Simulation summary

Crystal; System; Method; Remark; Binding energy E_b of the oxygen 1s level with respect to the vacuum level of the surface without adsorbates (calibrated to one measured line) [eV]; ΔBE(O 1s) vs. the substrate peak [eV]
α-cristobalite SiO2(101) with 4.9 single silanols per nm²; "surface O atom (bonded to Si, and to Si of the adsorbate; level with the adsorbate-free surface's top heavy atom) beside the adsorbed product of the step O-H* + SiH2(NEt2)2 → O-SiH2(NEt2)* + HNEt2, coverage 0.61 per nm²"; HSE06 ΔSCF on r²SCAN+rVV10 geometries; "its lab check passed, but had no case like this; the product may have lower forms"; 537.90; -0.05